Calculated properties

We ran r²SCAN on monoclinic ordered AgAlSe1.5S0.5 (#5) (300 K) and found that its phonon thermal conductivity along the a axis is 0.71 W/mK, its κ_L along b is 0.70 W/mK and its lattice thermal conductivity along the c axis is 0.63 W/mK. When monoclinic CoTeO4 (#14) (600 K) is calculated with r2SCAN+U, the phonon thermal conductivity along the a axis is 6.2 W/mK, the κ_L along b is 6.9 W/mK and the lattice thermal conductivity along the c axis is 9.3 W/mK. We ran r²SCAN on orthorhombic La2HfO5 (#62) (600 K) and found that its phonon thermal conductivity along the a axis is 2.1 W/mK, its κ_L along b is 4.4 W/mK and its lattice thermal conductivity along the c axis is 2.1 W/mK. When orthorhombic CrSnO(BO3) (#62) (600 K) is calculated with r2SCAN+U, the lattice heat conductivity is 4.6 W/mK, the isotope-pure lattice thermal conductivity (LTC) is 4.6 W/mK, the lattice contribution to the thermal conductivity with 100 nm grains is 3.0 W/mK, the thermal diffusivity α (lattice only) is 1.5 mm²/s, the C_V is 3.00 MJ/(m³ K) and the heat-capacity-weighted relative anharmonic linewidth (% of phonon frequency) is 2.6. When Sr4HfZr3O12 (P-1) (at 600 K) is calculated with r²SCAN, the phonon thermal conductivity along the a axis is 2.2 W/mK, the κ_L along b is 2.1 W/mK and the lattice thermal conductivity along the c axis is 2.2 W/mK. We ran r²SCAN on monoclinic CaTa2O3(PO4)2 (#15) (600 K) and found that its lattice heat conductivity is 1.9 W/mK, its isotope-pure lattice thermal conductivity (LTC) is 1.9 W/mK, its lattice contribution to the thermal conductivity with 100 nm grains is 1.7 W/mK, its thermal diffusivity α (lattice only) is 0.70 mm²/s, its C_V is 2.76 MJ/(m³ K) and its heat-capacity-weighted relative anharmonic linewidth (% of phonon frequency) is 4.8. We ran r2SCAN+U on triclinic BiVO(PO4) (#2) (600 K) and found that its lattice heat conductivity is 2.6 W/mK, its isotope-pure lattice thermal conductivity (LTC) is 2.6 W/mK, its lattice contribution to the thermal conductivity with 100 nm grains is 2.0 W/mK, its thermal diffusivity α (lattice only) is 0.92 mm²/s, its C_V is 2.87 MJ/(m³ K) and its heat-capacity-weighted relative anharmonic linewidth (% of phonon frequency) is 3.5. When Li3P7 (P212121) (at 300 K) is calculated with r²SCAN, the lattice heat conductivity is 0.86 W/mK, the isotope-pure lattice thermal conductivity (LTC) is 0.86 W/mK, the lattice contribution to the thermal conductivity with 100 nm grains is 0.74 W/mK, the thermal diffusivity α (lattice only) is 0.48 mm²/s, the C_V is 1.77 MJ/(m³ K) and the heat-capacity-weighted relative anharmonic linewidth (% of phonon frequency) is 4.9. We ran r2SCAN+rVV10 on monoclinic FeNbS5 (#11) (600 K) (remark: metallic, and in good metals electrons carry most of the heat; the lattice part leaves out scattering by electrons, so may be too high) and found that its lattice heat conductivity is 2.4 W/mK, its isotope-pure lattice thermal conductivity (LTC) is 2.4 W/mK, its lattice contribution to the thermal conductivity with 100 nm grains is 2.0 W/mK, its thermal diffusivity α (lattice only) is 1.1 mm²/s, its C_V is 2.11 MJ/(m³ K) and its heat-capacity-weighted relative anharmonic linewidth (% of phonon frequency) is 4.0. We ran r²SCAN on tetragonal ZnGa2S4 (#111) (600 K) and found that its lattice heat conductivity is 7.1 W/mK, its isotope-pure lattice thermal conductivity (LTC) is 7.2 W/mK, its lattice contribution to the thermal conductivity with 100 nm grains is 4.2 W/mK, its thermal diffusivity α (lattice only) is 3.7 mm²/s, its C_V is 1.94 MJ/(m³ K) and its heat-capacity-weighted relative anharmonic linewidth (% of phonon frequency) is 1.7. When rhombohedral ScWF6 (#148) (300 K) is calculated with r2SCAN+U, the lattice heat conductivity is 4.2 W/mK, the isotope-pure lattice thermal conductivity (LTC) is 4.2 W/mK, the lattice contribution to the thermal conductivity with 100 nm grains is 3.5 W/mK, the thermal diffusivity α (lattice only) is 1.8 mm²/s, the C_V is 2.32 MJ/(m³ K) and the heat-capacity-weighted relative anharmonic linewidth (% of phonon frequency) is 4.0. When La3ONS2 (C2/m) (at 600 K) is calculated with r²SCAN, the lattice heat conductivity is 2.4 W/mK, the isotope-pure lattice thermal conductivity (LTC) is 2.4 W/mK, the lattice contribution to the thermal conductivity with 100 nm grains is 1.9 W/mK, the thermal diffusivity α (lattice only) is 1.4 mm²/s, the C_V is 1.74 MJ/(m³ K) and the heat-capacity-weighted relative anharmonic linewidth (% of phonon frequency) is 3.9. When Ba2ZnHfS5 (Cmc21) (at 600 K) is calculated with r2SCAN+rVV10, the lattice heat conductivity is 0.95 W/mK, the isotope-pure lattice thermal conductivity (LTC) is 0.95 W/mK, the lattice contribution to the thermal conductivity with 100 nm grains is 0.80 W/mK, the thermal diffusivity α (lattice only) is 0.58 mm²/s, the C_V is 1.65 MJ/(m³ K) and the heat-capacity-weighted relative anharmonic linewidth (% of phonon frequency) is 7.1. When monoclinic CuCrHfS4 (#8) (600 K) is calculated with r²SCAN, the phonon thermal conductivity along the a axis is 1.3 W/mK, the κ_L along b is 2.7 W/mK and the lattice thermal conductivity along the c axis is 2.0 W/mK. When rhombohedral ordered Ga0.5Al0.5BO3 (#148) (600 K) is calculated with r²SCAN, the phonon thermal conductivity along the a axis is 10 W/mK, the κ_L along b is 10 W/mK and the lattice thermal conductivity along the c axis is 9.0 W/mK. We ran r²SCAN on MnIn2Cr2S6 (C2/m) (at 300 K) (remark: metallic, and in good metals electrons carry most of the heat; the lattice part leaves out scattering by electrons, so may be too high) and found that its lattice heat conductivity is 2.2 W/mK, its isotope-pure lattice thermal conductivity (LTC) is 2.2 W/mK, its lattice contribution to the thermal conductivity with 100 nm grains is 1.6 W/mK, its thermal diffusivity α (lattice only) is 1.1 mm²/s, its C_V is 1.97 MJ/(m³ K) and its heat-capacity-weighted relative anharmonic linewidth (% of phonon frequency) is 2.9. We ran r2SCAN+U on monoclinic Ca2SnVO6 (#14) (300 K) and found that its lattice heat conductivity is 6.1 W/mK, its isotope-pure lattice thermal conductivity (LTC) is 6.2 W/mK, its lattice contribution to the thermal conductivity with 100 nm grains is 4.4 W/mK, its thermal diffusivity α (lattice only) is 2.2 mm²/s, its C_V is 2.81 MJ/(m³ K) and its heat-capacity-weighted relative anharmonic linewidth (% of phonon frequency) is 2.0. We ran r2SCAN+rVV10 on monoclinic MgMnGa4Se8 (#5) (600 K) and found that its lattice heat conductivity is 2.8 W/mK, its isotope-pure lattice thermal conductivity (LTC) is 2.8 W/mK, its lattice contribution to the thermal conductivity with 100 nm grains is 1.9 W/mK, its thermal diffusivity α (lattice only) is 1.7 mm²/s, its C_V is 1.64 MJ/(m³ K) and its heat-capacity-weighted relative anharmonic linewidth (% of phonon frequency) is 2.0. When Al2SiSe (I-42d) (at 300 K) is calculated with r²SCAN, the lattice heat conductivity is 18 W/mK, the isotope-pure lattice thermal conductivity (LTC) is 19 W/mK, the lattice contribution to the thermal conductivity with 100 nm grains is 8.5 W/mK, the thermal diffusivity α (lattice only) is 12 mm²/s, the C_V is 1.54 MJ/(m³ K) and the heat-capacity-weighted relative anharmonic linewidth (% of phonon frequency) is 0.77. We ran r²SCAN on triclinic SrBi6O4(PO4)4 (#2) (300 K) and found that its phonon thermal conductivity along the a axis is 1.2 W/mK, its κ_L along b is 1.0 W/mK and its lattice thermal conductivity along the c axis is 1.1 W/mK. We ran r²SCAN on rhombohedral Ba3Rh2O9 (#167) (300 K) and found that its lattice heat conductivity is 2.3 W/mK, its isotope-pure lattice thermal conductivity (LTC) is 2.3 W/mK, its lattice contribution to the thermal conductivity with 100 nm grains is 1.8 W/mK, its thermal diffusivity α (lattice only) is 0.97 mm²/s, its C_V is 2.34 MJ/(m³ K) and its heat-capacity-weighted relative anharmonic linewidth (% of phonon frequency) is 2.0. We ran r²SCAN on monoclinic Sr2Pd3O8 (#12) (600 K) and found that its lattice heat conductivity is 5.9 W/mK, its isotope-pure lattice thermal conductivity (LTC) is 5.9 W/mK, its lattice contribution to the thermal conductivity with 100 nm grains is 4.1 W/mK, its thermal diffusivity α (lattice only) is 2.1 mm²/s, its C_V is 2.79 MJ/(m³ K) and its heat-capacity-weighted relative anharmonic linewidth (% of phonon frequency) is 1.7. We ran r2SCAN+U on ZnCo3F8 (C222) (at 300 K) and found that its phonon thermal conductivity along the a axis is 4.4 W/mK, its κ_L along b is 4.8 W/mK and its lattice thermal conductivity along the c axis is 3.6 W/mK. When monoclinic GaAlO3 (#12) (600 K) is calculated with r²SCAN, the phonon thermal conductivity along the a axis is 8.4 W/mK, the κ_L along b is 16 W/mK and the lattice thermal conductivity along the c axis is 9.8 W/mK.